First-principles data

According to PBEsol, SnGe3 (R3m) has a heat of formation of 0.05 eV atom⁻¹.